Computed values

When δ1-MoN(11-20) surface (5.7 Å thin film) is calculated with SevenNet-l3i5 (machine-learned potential), the surface energy per unit area is 1.8 J m⁻².